According to r2SCAN meta-GGA, interstitial Pd at the perfect screw dislocation in Ge (germanium) [Fd3̄m, cubic] (Burgers vector 1/2⟨110⟩, line along ⟨110⟩, core structure: glide set, reconstructed with a double period, one defect per 16.1 Å of line) (remark: this method missed its lab check in Si; the clean dislocation would itself be charged) has an Eb to the dislocation (q = 0, Eb > 0 attractive) of 1.19 eV.

At the r2SCAN meta-GGA level, Si3Ge (P-4m2) with Mn on 2.08% of the Si sites (7.5×10²⁰ cm⁻³) (ordered alloy, periodic array of neutral dopants, site beside 2 Si and 2 Ge, at the undoped r2SCAN lattice, site symmetry mm2) (remark: not checked against measurements; another form is close in energy, and other methods may prefer it) shows a mean bond distance between the manganese atom and its first neighbours of 2.435 Å, a smallest first-neighbour distance around manganese of 2.413 Å, a max. Mn NN distance of 2.457 Å, a displacement of the Mn atom from its ideal lattice site of 0.07 Å, a total spin moment per impurity of 3 Bohr magnetons and a ⟨dNN⟩ of the replaced atom in the pure host of 2.379 Å.

At the r²SCAN+rVV10//rev-vdW-DF2 level, the reaction Ti(NH3)CpCl* → TiCpCl* + NH3* on N/Ti-terminated TiN(100) (remark: this method puts whole depositions too far uphill) shows a reaction energy for separately adsorbed reactants and products of -0.17 eV.

At the ωB97X-D3(BJ) level, the transition state of the gas-phase ligand exchange MoO2(acac)2 + SiH3N(CH3)2 → MoO2(N(CH3)2)(acac) + SiH3OC(CH3)(CHC(CH3)(O)) (singlet path, step 2 of 2; acac: acetylacetonate) shows a silicon–oxygen distance for the bond that the reaction forms of 1.72 Å and a silicon-oxygen bond order from Mayer analysis for the bond that the reaction forms of 0.98.

According to RPBE//rev-vdW-DF2, CH₃CH₂I adsorbed on Rh(111) with a precoverage of 9.9 CO nm⁻² (1.01 nm² surface supercell) (remark: the same calculation in rev-vdW-DF2 missed its lab check on clean surfaces) has a binding energy to the surface (negative if bound) of 0.79 eV and a change in adsorbate binding energy from the clean surface (positive = weakened, negative = strengthened) of 1.11 eV.

At the r2SCAN meta-GGA level, a Ga atom (bonded to 5 O; 2.79 Å from the defect) at interstitial H (charge -1; as a hydroxyl; nearest metals Ga at 2.4 Å, Ga at 2.7 Å, Ga at 2.7 Å, In at 2.7 Å and In at 2.8 Å) in amorphous In-Ga-Zn oxide (In:Ga:Zn = 1:3:2) (remark: such values missed their lab check; a learned potential made the glass; metals trap two of the electrons, and in HSE06 such forms are almost never as stable as charge +1) shows a gallium-71 quadrupolar coupling C_Q of 15.2 MHz and a quadrupolar asymmetry of 0.70.

At the r2SCAN meta-GGA level, an O atom (bonded to 1 In and 3 Zn; 3.62 Å from the defect) at an O vacancy holding two H (charge 0; as two H on metals; the missing O was bonded to 2 In and 2 Zn; nearest metals In at 2.0 Å, Zn at 2.0 Å, Zn at 2.2 Å, In at 2.7 Å and Ga at 3.3 Å) in amorphous InGaZnO4 (cooled at 3 K/ps) (remark: not checked against measurements; a learned potential made the glass; with the core hole its sign may differ) shows a ΔEB(O 1s, initial state) with respect to the pristine-film O average of -0.15 eV and an initial-state contribution to the O 1s binding energy shift, referenced to the same atom with no defect present of -0.08 eV.

At the r2SCAN meta-GGA level, substitutional nitrogen (N_O) with additional hydrogen near the a-HfO₂/a-In₃GaZn₂O₈ heterointerface (in the amorphous In₃GaZn₂O₈, 2.6 Å away from interface 1) (remark: one site in one model; the glass itself may hold the carrier; the passivant doesn't stay bonded at the defect; a nearby site is lower; a lower state of another sort isn't counted; includes a wider rearrangement of the stack; the same calculation in HSE06 missed its lab check) shows a trap energy ET − EV for the +6/+5 transition, with respect to the a-In₃GaZn₂O₈ valence band of 0.18 eV and a trap energy ET − EV for the +5/0 transition, with respect to the a-In₃GaZn₂O₈ valence band of 0.63 eV.

According to r²SCAN on HSE06 geometries, interstitial O next to interstitial O in HfO2 [Pca21] (charge +1, spin 1/2, about C1 symmetry, nucleus: O with 3 Hf at 2.06 to 2.18 Å, 3.36 Å from the atom with the most spin) (remark: this charge is never the stable one; the electron may be partly the host's own; in a test radical the isotropic part was over 25% off the all-electron value) has an isotropic hyperfine parameter a for ¹⁷O of -4.73 MHz and a ¹⁷O dipolar hyperfine coupling T (A∥ = a_iso + 2T) of -4.08 MHz.

At the r²SCAN+rVV10 level, a C atom (bonded to 2 H, N and C; one of 4 alike) of intact adsorbed Hf(NEtMe)4 on a-SiO₂ with F coverage of 4.1 nm⁻² (surface concentration Γ = 0.69 nm⁻²) (remark: one small patch, and a learned potential made the glass; the surface is metastable, as it has a lower form) shows a min. C-H bond distance of 1.09 Å, a C-H bond length (max) of 1.10 Å, an internuclear distance of the carbon-nitrogen bond of 1.46 Å, a d(C–C) of 1.53 Å and a Δz above the uppermost heavy atom of the adsorbate-free surface of 4.4 Å.

According to ωB97X-D3(BJ), the gas-phase conversion of Nb(CH₃O)₂Cl₃ to Nb(CH₃O)₃Cl₂ via protonolysis by CH₃OH with release of HCl has a reaction entropy ΔSr (298 K, 1 bar) of -14.3 J/(mol K) and a ΔZPE of reaction of -10.4 kJ/mol.

According to rev-vdW-DF2, a parallel bilayer of WS2 sliding from AbA BcB to AbA CaC stacking (under a vertical pressure of 1 GPa, sites lettered from the bottom, anions in capitals) (remark: not checked against measurements; this method probably binds layers somewhat too strongly) has a sliding energy barrier of 21.31 meV per unit cell and a sliding energy barrier per unit area of 2.448 meV Å⁻².

According to rev-vdW-DF2, the reaction ScCp3(g) + SiH3CH3(g) → ScSi(s) + 43/14 CpH(g) + 9/14 CH4(g) (remark: this method missed its lab check, putting depositions too far uphill) has an electronic contribution to the reaction energy of 1.56 eV, a thermodynamic driving force as ΔG of reaction at 200 °C, each gas at 1 bar of 0.39 eV, a thermodynamic driving force as ΔG of reaction at 300 °C, each gas at 1 bar of 0.13 eV and a thermodynamic driving force as ΔG of reaction at 400 °C, each gas at 1 bar of -0.11 eV.

At the PBEsol on rescaled r²SCAN geometries level, interstitial P in Ni2Si [Pnma] (P takes a site of Si and pushes that atom out, under 1 bar each of PH3 and H2, if no compound forms) (remark: not checked against measurements; the lowest interstitial has a host atom off its site, which may take a high barrier to reach; in the undisturbed crystal it would dissolve less, bind to vacancies more strongly and perhaps move faster) shows a log₁₀ solubility of P (P/host atomic ratio) at 100 °C of -40.2, a log₁₀ solubility of P (P/host atomic ratio) at 400 °C of -22.2 and a log₁₀ solubility of P (P/host atomic ratio) at 800 °C of -13.8.

At the PBE0-D3(BJ)//ωB97X-D3(BJ) level, the gas-phase dissociative electron attachment e⁻ + Y(NH2)(NEtMe)2 → Y(NEtMe)2 + NH2⁻ (remark: not checked against measurements) shows a minimum energy thermochemically required for the reaction at 0 K of 3.47 eV.

At the HSE06 hybrid DFT level, a defect pair of a Hf-for-Al substitution and a C-for-O substitution in sapphire (aluminum oxide) (charge 0, spin 1/2, about C1 symmetry, nucleus: Hf with 5 O at 1.99 to 2.15 Å and 1 C at 2.05 Å, part of the defect, 2.05 Å from the atom with the most spin) (remark: the isotropic part lacks core polarization) shows a ¹⁷⁷Hf Fermi contact hyperfine interaction of 215 MHz and a ¹⁷⁷Hf anisotropic hyperfine parameter b (A∥ = a + 2b) of 20.0 MHz.